At the HSE06 level, Hf4Ni4TlInSb2 (I-4) shows a calculated minimum direct energy gap of 0.416 eV.